{"compound": "Sc4GeSe3", "space_group": "Cmmm", "method": "r2SCAN", "L* (CIELAB colour)": 67, "redness (a*)": -6, "CIELAB b*": 8, "chroma in the CIE L*a*b* colour space": 10}
{"compound": "La6RhGe2S14", "space_group": "P1", "method": "HSE06", "highest Rh on-site moment magnitude within atom-centered spheres [μ_B]": 0.68}
{"compound": "ScZrCd6", "space_group": "P-6m2", "method": "r2SCAN", "scandium 3d occupation number per atom": 2.3, "barycentre of the filled part of the Sc 3d band referenced to the Fermi energy [eV]": -1.42, "zirconium 4d occupation number per atom": 3.9, "barycentre of the filled part of the Zr 4d band referenced to the Fermi energy [eV]": -1.52, "cadmium 4d occupation number per atom": 10, "barycentre of the filled part of the Cd 4d band referenced to the Fermi energy [eV]": -9.20}
{"compound": "Li4PdCrO6", "space_group": "C2", "method": "r2SCAN shifted to the HSE06 gap", "refractive index n for 589 nm light polarised almost normal to the a–b plane": 2.25, "refractive index at 589 nm for light polarized along b": 2.53, "refractive index at 589 nm in a direction 5° from the a axis": 2.73}